## TaW5 (C2/m), (100) surface, 4.8 Å film
BEEF-vdW results
calculated electronic band gap: 0.0 eV